{"compound": "bimolecular gas-phase insertion step SiCl2 + SiH2I2 → SiH2ISiCl2I", "method": "ωB97M-V//ωB97X-D3(BJ)", "ΔH of reaction at 298 K [kJ mol⁻¹]": -132.5, "Gibbs free energy change for the reaction at 100 °C and 1 bar [kJ mol⁻¹]": -70.6, "Gibbs free energy change for the reaction at 200 °C and 1 bar [kJ mol⁻¹]": -53.2, "Gibbs free energy change for the reaction at 300 °C and 1 bar [kJ mol⁻¹]": -35.8, "Gibbs free energy change for the reaction at 400 °C and 1 bar [kJ mol⁻¹]": -18.5}
{"compound": "gas-phase formation of ZrHF3 and SiH3SiH2F from ZrF4 and Si2H6 via ligand exchange", "method": "CCSD(T)//ωB97X-D3(BJ)", "remark": "not checked against measurements", "ΔH of reaction at 298 K [kJ mol⁻¹]": 104.1}
{"compound": "WF6 + N2H4 → W(NH2NH)F5 + HF (gas-phase protonolysis)", "method": "r²SCAN-D4//ωB97X-D3(BJ)", "remark": "the same calculation in ωB97M-V missed its lab check on transition metals' reaction enthalpies", "ΔH of reaction at 298 K [kJ mol⁻¹]": 15.5}
{"compound": "the gas-phase reaction W(OiPr)6 + NH3 → W(NH2)(OiPr)5 + iPrOH", "method": "ωB97M-V//PBE0-D3(BJ)", "remark": "not checked against measurements", "enthalpy change of the reaction at 298 K [kJ mol⁻¹]": 66.6, "reaction Gibbs free energy at 298 K and 1 bar [kJ mol⁻¹]": 48, "reaction Gibbs free energy at 500 K and 1 bar [kJ mol⁻¹]": 34, "reaction Gibbs free energy at 700 K and 1 bar [kJ mol⁻¹]": 19}
{"compound": "gas-phase reaction CH2C(OH)CHCO → CH2CCCO + H2O", "method": "rev-vdW-DF2//PBE0-D3(BJ)", "remark": "not checked against measurements", "molar reaction enthalpy at 298 K [kJ mol⁻¹]": 115.5}
{"compound": "gas-phase reaction Si(NCO)4 + NH3 → Si(NCO)3(NH2) + HNCO", "method": "ωB97M(2)//PBE0-D3(BJ)", "remark": "not checked against measurements", "enthalpy change of the reaction at 298 K [kJ mol⁻¹]": 24.4}
{"compound": "gas-phase formation of WOClF3 and SiH2ClF from WOF4 and SiH2Cl2 via ligand exchange", "method": "PBE0-D3(BJ)//ωB97X-D3(BJ)", "remark": "not checked against measurements", "ΔH of reaction at 298 K [kJ mol⁻¹]": -17.4}
{"compound": "gas-phase reaction SiCl3OC(CH3)(CHC(CH3)(O)) → CH3CCC(CH3)O + SiCl3OH", "method": "ωB97M-V//PBE0-D3(BJ)", "remark": "not checked against measurements", "molar reaction enthalpy at 298 K [kJ mol⁻¹]": 142.8}
{"compound": "gas-phase formation of NiHCl and SiH3SiH2Cl from NiCl2 and Si2H6 via ligand exchange", "method": "PW6B95-D3(BJ)//ωB97X-D3(BJ)", "remark": "not checked against measurements", "ΔH of reaction at 298 K [kJ mol⁻¹]": 63.3}
{"compound": "gas-phase abstraction Cu(acac)2 + H → Cu(CH3C(O)CHC(CH2)O)(acac) + H2", "system": "acac: acetylacetonate", "method": "PBE0-D3(BJ)//ωB97X-D3(BJ)", "remark": "the same calculation in ωB97M-V missed its lab check on transition metals' reaction enthalpies", "ΔH of reaction at 298 K [kJ mol⁻¹]": -34.9}
{"compound": "gas-phase reaction Sc(OMe)3 → ScH(OMe)2 + HCHO", "method": "PBE0-D3(BJ)", "remark": "not checked against measurements", "enthalpy change of the reaction at 298 K [kJ mol⁻¹]": 274.5, "molar reaction entropy Δ_rS_m at 298 K and 1 bar [J/(mol K)]": 144}
{"compound": "gas-phase reaction Zr(NHtBu)(NMe2)3 → Zr(NH2)(NMe2)3 + Me2C=CH2", "method": "ωB97M-V//PBE0-D3(BJ)", "remark": "not checked against measurements", "enthalpy change of the reaction at 298 K [kJ mol⁻¹]": 69.9, "reaction Gibbs free energy at 298 K and 1 bar [kJ mol⁻¹]": 10, "reaction Gibbs free energy at 500 K and 1 bar [kJ mol⁻¹]": -33, "reaction Gibbs free energy at 700 K and 1 bar [kJ mol⁻¹]": -76}